First-principles data

| Compound | Symmetry | System | Theory | Remark | Smallest-magnitude principal value of the ¹³C hyperfine tensor [MHz] | Intermediate-magnitude principal value of the ¹³C hyperfine tensor [MHz] | ¹³C hyperfine tensor eigenvalue with the largest absolute value [MHz] | Core-polarization correction to the ¹³C Fermi-contact hyperfine coupling [MHz] |
|---|---|---|---|---|---|---|---|---|
| 4H-SiC | P63mc | N on C's site next to S on C's site, 4H polytype, charge 0, spin 1/2, on the hexagonal site of C and the quasi-cubic site of C, about Cs symmetry, nucleus: C with 4 Si at 1.88 to 1.89 Å, 3.56 Å from the atom with the most spin, mean of 2 alike | hybrid DFT (HSE06) | probably depends on the cell's size | 26.8 | 27.0 | 27.7 | 0.74 |
| C (carbon) | #227 | Ga_C, charge 0, spin 1/2, about C3v symmetry, nucleus: C with 4 C at 1.53 to 1.55 Å, 2.34 Å from the atom with the most spin, mean of 3 alike | hybrid DFT (HSE06) | - | 14.5 | 14.8 | 32.7 | -6.16 |